Compound, Space group, Case, Functional, Result
Mg6MnS8, Fm-3m, -, r2SCAN, vibrational free energy at 50 K 43 meV per atom; vibrational free energy at 100 K 42 meV per atom; vibrational free energy at 200 K 30 meV per atom; vibrational free energy at 298 K 9 meV per atom; vibrational free energy at 600 K -96 meV per atom; vibrational free energy at 1000 K -295 meV per atom
CaMnSe2, R-3m, -, r2SCAN, phonon cutoff frequency 269 cm⁻¹; first moment of the normalized phonon density of states 137 cm⁻¹; Debye temperature from the mean phonon frequency 263 K; largest phonon band gap 0 cm⁻¹; zero-point vibrational energy 25.5 meV per atom; specific heat cv at 298 K 0.379 J/g·K
Ag₂Al₂S₃Se, C2, conduction electrons, r2SCAN with spin–orbit coupling, S at carrier concentration 1e+18 cm⁻³ and T = 300 K -304 μV K⁻¹; S at carrier concentration 1e+19 cm⁻³ and T = 300 K -129 μV K⁻¹; S at carrier concentration 1e+20 cm⁻³ and T = 300 K -34 μV K⁻¹
GeMgO₃, P2₁/m, -, r2SCAN+rVV10, vibrational free energy at 50 K 78 meV per atom; vibrational free energy at 100 K 77 meV per atom; vibrational free energy at 200 K 70 meV per atom; vibrational free energy at 298 K 57 meV per atom; vibrational free energy at 600 K -19 meV per atom; vibrational free energy at 1000 K -172 meV per atom